Calculated properties

clean aluminum (111) surface, reaction MoOCl4 → MoOCl3* + Cl* (dissociative adsorption), 1.10 nm² surface cell
functional: RPBE//r²SCAN+rVV10
remark: not checked against measurements
adsorption energy before reaction (negative if bound): -1.71 eV

clean AlSb(110), reaction PH2C(CH3)3(g) → PHC(CH3)3* + H* (dissociative adsorption; PHC(CH3)3 goes to the Al atom and H to the Sb atom) at two bonded surface atoms (bare Al and bare Sb), 1.61 nm² cell
functional: ωB97M-V//r²SCAN+rVV10
remark: not checked against measurements
adsorption energy before reaction (negative if bound): -1.39 eV
reaction energy (from the separated reactants to the product): -0.47 eV

bare InAs(110), reaction Si2H6(g) → SiH3* + SiH3* (dissociative adsorption; SiH3 goes to the In atom and SiH3 to the As atom) at two bonded surface atoms (bare In and bare As), 1.57 nm² surface cell
functional: RPBE//r²SCAN+rVV10
remark: not checked against measurements
adsorption energy before reaction (negative if bound): 0.23 eV
reaction energy (from the separated reactants to the product): -0.07 eV

α-AlF3(01-12) with an added AlF3 monomer, ligand transfer F* + Al(CH3)3 → CH3* + AlF(CH3)2, which hands CH3 to the added Al atom (originally bonded to 5 F; already with 2 CH3 in place of as many F), 1.92 nm² surface cell
functional: ωB97M-V//r²SCAN+rVV10
remark: not checked against measurements
adsorption energy before reaction (negative if bound): -1.93 eV
reaction energy (from the separated reactants to the separated products, in the surface's lowest form found): 0.83 eV